bare (110) face of Mo, one impact of a neutral 35 eV Ar atom, normal incidence, aimed at a point 0.1 Å from the middle of the widest gap between the top atoms, trajectory passing 1.56 Å and 1.72 Å from two topmost Mo atoms, slab at 0 K by r2SCAN molecular dynamics (remark: not checked against measurements; one trajectory, not a mean) => number of the slab's bonds left broken 0.00
Si(100)-(2×1), with one Br on each dimer atom, one impact of a neutral 50 eV Ar atom, incident along the normal, on a line that passes 0.93 Å from Br 2.1 Å above the top and 0.70 Å from Si at the top, slab at 0 K by r2SCAN molecular dynamics (remark: not checked against measurements; one trajectory, not a mean) => number of the slab's bonds left broken (between the atoms that remain, after relaxing) 1, number of new bonds in the slab (between the atoms that remain, after relaxing) 1
adsorbate-free monoclinic HfO2(-111), one impact of a neutral 25 eV C atom, θ_i = 0°, aimed at a spot 0.1 Å from the highest-lying Hf atom, trajectory line 1.69 Å from O lying at the top and 0.10 Å from Hf lying 0.9 Å below the top, T = 0 K by RPBE molecular dynamics (remark: not checked against measurements; one trajectory, not a mean) => number of the slab's bonds left broken (between the atoms that remain, after relaxing) 0.00